Simulation summary

NaLuSe2 (R-3m) by HSE12s → volume 24.9 Å³ per atom
CrB2 (R-3m) by PBEsol → lowest optical phonon at the zone centre (negative if imaginary) 279.0 cm⁻¹
NbSbO5 (P4/n) by r2SCAN → mean electron mass 0.54 electron masses
orthorhombic SrCuO₂ by PET-MAD-S 1.6 (machine-learned potential) → lowest optical phonon at the zone centre (negative if imaginary) 84.41 cm⁻¹
InGeS (R-3m) by r²SCAN+rVV10 → calculated smallest direct gap 0.645 eV
HfSnO₄ (Cmmm), -1.5% (100) biaxial strain by PET-MAD-S 1.6 (machine-learned potential) → energy relative to the unstrained cell 9.834 meV/atom, mean in-plane stress, positive in tension -8.748 GPa
SrV2PdS8 (P-3) by SOGGA11 (remark: doubtful: it includes the strain energy of another functional's geometry) → energy of formation -0.44 eV per atom
AsPO2F6 (P-1), at 2 GPa by r²SCAN+D3(BJ) → volume 11.7 Å³ per atom
MnFeCo₆B₄ (Amm2) by MACE-MPA-0 (machine-learned potential) → energy of formation -0.28 eV per atom
MgHg₃ZnTe₅ (R3m), at 1.5 GPa by r2SCAN → lowest optical phonon at the zone centre (negative if imaginary) 15.19 cm⁻¹
FeNiP (P-62m), +1.8% shear strain between [11-20] and [0001] by vdW-DF-C09 → net moment 0.42 μB per atom
FeB-type zirconium monogermanide by HSE03 → density of states within about 0.4 eV of the Fermi level 0.257 states/eV per atom
Ag2CdGeSeTe3 (Cm) by HSE06 → calculated smallest direct gap 0.559 eV
NaGaAs (C2/m), -2% (001) biaxial strain by HSE06 → calculated smallest direct gap 1.126 eV, energy relative to the unstrained cell 4.683 meV/atom, mean in-plane stress, positive in tension -1.653 GPa
Sn₂GeSi₉ (P3m1), uniaxial strain ∥ [0001]: +2.4%, transverse dimensions constant by LDA → density of states within about 0.4 eV of the Fermi level 0.138 states/eV per atom
InGaAsBi (I212121) by HISS → calculated band gap 0.00 eV
TiCrRu5Ir (Amm2), at 4 GPa by PBEsol → lowest optical phonon at the zone centre (negative if imaginary) 112.7 cm⁻¹
MgNi₅ (Cmmm) by r2SCAN → density of states within about 0.2 eV of the Fermi level 0.900 states/eV per atom, spin polarisation near the Fermi level -63.62 %, largest spin moment on one atom 0.660 μB
Sc₂InN₃ (Immm), -0.8% (010) biaxial strain by PBEsol → lowest optical phonon at the zone centre (negative if imaginary) 142.6 cm⁻¹, mean lattice thermal conductivity at 300 K 15.10 W/(m K), mean lattice thermal conductivity at 300 K with a single isotope of each element 15.12 W/(m K)
MgCuP (F-43m) by PBEsol → bulk modulus 88 GPa
Mg₂LaGdSc₄Pt₄ (C2/m) by HSE06 → calculated band gap 0.00 eV
η-Ti3N2 (R-3m), at 15 GPa by HSE12 → lowest optical phonon at the zone centre (negative if imaginary) 183.8 cm⁻¹
Sc2GeO5 (Cmc21) by HSE06 → density 4.176 g/cm³, mean distance to the nearest neighbour 1.885 Å, lattice constant a 14.40 Å, lattice constant b 5.077 Å, lattice constant c 5.275 Å, mean distance from the Ge site to its 4 nearest neighbours 1.749 Å
Mg2Al2Te4Se (P-3m1), +1% uniaxial strain along [1-100], other dimensions held by PET-OMAD-S+D3(BJ) (machine-learned potential) (remark: without LO-TO splitting) → top optical phonon 413 cm⁻¹
Pb₅S₄Te (P3m1) by HSE06 → calculated smallest direct gap 1.312 eV
Mn₆InGaC₂ (Fm-3m), uniaxial strain ∥ [001]: +2%, transverse dimensions constant by PBEsol → calculated band gap 0.00 eV
Zr₈CuRuRh₂ (I4/mmm) by HSE06 → energy of formation -0.50 eV per atom
BiY₃Se₆ (Pm) by HSE06+D3(BJ) → mean electron mass 0.64 electron masses
TiV₂Ga₃ (Cmmm), uniaxial strain ∥ [010]: +2.4%, transverse dimensions constant by HSE06 → calculated band gap 0.00 eV
Y₂In₂Se₃S₃ (Cm) by BEEF-vdW → energy of formation -1.29 eV per atom
HgBe₃S₂Se₂ (Pmm2), -0.8% (001) biaxial strain by r2SCAN → lattice constant a 3.617 Å, lattice constant b 3.651 Å, lattice constant c 10.98 Å, density 5.148 g/cm³, mean distance to the nearest neighbour 2.214 Å, shortest distance from Se to its first shell of neighbours 2.216 Å
B19 TiPd (Pmma) by rev-vdW-DF2 → energy of formation -0.56 eV per atom